First-principles data

At the r2SCAN, of the electrons alone, at long wavelengths level, the barium lanthanum titanium oxide BaLa4Ti4O15 in P-3 shows a n_max − n_min of 0.189 and a refr. index of 2.291.
At the G0W0 from r2SCAN, with spin-orbit coupling where it matters, at 300 K level, the ruthenium osmium phosphide RuOsP8 in P-31c (start: r²SCAN, carriers: holes) shows a DOS mass of holes m_dh from G0W0 quasiparticle bands of 3.14 m_e.
According to hybrid DFT (HSE06), Cu2Ti5Nb4O21 in C2 has an ε_inf of 4.87.
At the DFT (r2SCAN) level, La2ZnO2 in I4/mmm shows a shear modulus of 22 GPa and a Young's modulus of elasticity of 58 GPa.
According to anisotropic Eliashberg theory in r2SCAN, NaLi2C12 in P6/mmm (spin-orbit: if heavy) has an anisotropic Eliashberg Tc with the r2SCAN functional (incl. SOC correction, if any) of 1.2 K.
According to hybrid DFT (HSE06), Lu2SrH4O2 in I4/mmm has a calculated E_g of 1.2 eV.
At the DFT (r2SCAN) level, the lanthanum indium oxide La2InO2 in I4/mmm shows a B_0 of 56 GPa.
According to strained cells' stresses (r2SCAN+rVV10), the sodium aluminum antimonide NaAlSb4 in Pnma (temperature: 600, bands: hse06, carriers: electrons, doping: 19) has an AMSET input longitudinal modulus of 48 GPa.